First-principles data

At the MS-B86bl level, MoSe3TaTe (Cm) shows a calculated energy band gap of 0.00 eV.